First-principles data

r²SCAN+rVV10 gives BH3 adsorbed on bare Ge(100), with buckled dimers (p(2×2)) (coverage 0.78 per nm², intact) a shortest bond length between an B atom of the adsorbate and an Ge atom of the surface of 2.11 angstrom, a shortest bond length between an H atom of the adsorbate and an Ge atom of the surface of 1.71 angstrom and a largest change in B–H bond distance upon adsorption of 0.186 angstrom.